Simulation summary

- CaMg₂Al₆O₁₂ (calcium magnesium aluminum oxide) [P6̄, #174]: DFT (r2SCAN) G-modulus 137 GPa, E 340 GPa, Poisson's ratio σ 0.24, mass per unit volume 3.96 g/cm^3, hydrostatic bulk modulus 217 GPa, elastic anisotropy (universal index) 0.19
- InMo3Te3 [P63/m]: r2SCAN+rVV10 G-modulus 25.4 GPa, E 63.5 GPa, Poisson's ratio σ 0.25, mass per unit volume 7.35 g/cm^3, hydrostatic bulk modulus 35.1 GPa, elastic anisotropy (universal index) 2.2
- ordered GaAs₀.₈₇₅P₀.₁₂₅ [F4̄3m, #216]: DFT (r2SCAN) G-modulus 48.9 GPa, E 120 GPa, Poisson's ratio σ 0.23, mass per unit volume 5.15 g/cm^3, hydrostatic bulk modulus 74.2 GPa, elastic anisotropy (universal index) 0.42
- BiTiS₂ (bismuth titanium sulfide) [R3̄m, #166]: DFT (r2SCAN) G-modulus 24.3 GPa, E 65.6 GPa, Poisson's ratio σ 0.35, mass per unit volume 6.07 g/cm^3, hydrostatic bulk modulus 72.7 GPa, elastic anisotropy (universal index) 6.8